Computed values

Compound & Symmetry & Case & Functional & Remark & Result & experiment \\
\hline
Ge1 N3 Sr3 & R$\bar{3}$ & $\mathrm{Sn_{Ge}}$, on 1 of 6 sublattice sites & HISS & doubtful & theoretical largest energy gap near the Fermi level 1.052 eV & - \\
O11 Sr1 Ta4 & P6$_{3}$22 & $\mathrm{Cu_{Ta}}$ (site 1 of 2), on 1 of 8 sublattice sites & DFT-PBEsol & - & theoretical largest energy gap near the Fermi level 3.143 eV; theoretical energy separation between the highest filled and lowest empty states 0.208 eV & - \\
Bi1 Mg2 O6 Sc1 & R3 & $\mathrm{Y_{Sc}}$, on 1 of 7 sublattice sites & B1WC & - & theoretical largest energy gap near the Fermi level 3.437 eV; theoretical energy separation between the highest filled and lowest empty states 3.437 eV & - \\
In1 Se2 & - & sheet & DFT-r2SCAN & - & theoretical largest energy gap near the Fermi level 0.949 eV; theoretical energy separation between the highest filled and lowest empty states 0.949 eV & - \\
Fr2MgS2 & Ibam & Sb substituting for S, 1 in 12 & DFT-HSE06 & - & theoretical largest energy gap near the Fermi level 1.181 eV; theoretical energy separation between the highest filled and lowest empty states 1.159 eV; net μ$_{spin}$ per cell 1 Bohr magnetons; largest single-site spin moment (m$_{max}$) 0.419 Bohr magnetons & - \\
stannite Cu2ZnSiTe4 & I-42m & S substituting for Te, 1 in 16 & DD-r2SCANH & - & theoretical largest energy gap near the Fermi level 0.966 eV; theoretical energy separation between the highest filled and lowest empty states 0.966 eV & undoped Cu2ZnSiTe4 (stannite, I-42m): band gap 1.47 eV (300 K, direct) \\
Cd5 Mg1 S4 Te2 & P3m1 & neutral $\mathrm{Va_{S}}$ (site 4 of 4), 36-atom supercell & M06-SX & - & theoretical largest energy gap near the Fermi level 1.177 eV; theoretical energy separation between the highest filled and lowest empty states 1.177 eV & - \\
Cu1 F1 H1 O1 & P2$_{1}$/c & - & r2SCAN0 & - & theoretical largest energy gap near the Fermi level 5.822 eV; theoretical energy separation between the highest filled and lowest empty states 5.822 eV; largest single-site spin moment (m$_{max}$) 0.809 Bohr magnetons & - \\
PbSnSe2 & - & neutral Pb-on-Sn antisite in a sheet, 36-atom cell & r2SCAN+rVV10 & - & theoretical largest energy gap near the Fermi level 0.898 eV; theoretical energy separation between the highest filled and lowest empty states 0.898 eV & - \\
Ag$_{2}$ZnAlF$_{7}$ weberite & - & $\mathrm{Cd_{Ag}}$ (8-fold site), on 1 of 8 sublattice sites & DFT-PBEsol & - & theoretical largest energy gap near the Fermi level 1.363 eV; theoretical energy separation between the highest filled and lowest empty states 0.000 eV & - \\
barium metavanadate & C2/m & $\mathrm{N_{O}}$ (site 2 of 3), on 1 of 36 sublattice sites & CAM-B3LYP & doubtful & theoretical largest energy gap near the Fermi level 5.892 eV & - \\
Cl6 Cu2 Mo1 & - & sheet & HISS & doubtful & theoretical largest energy gap near the Fermi level 1.527 eV & - \\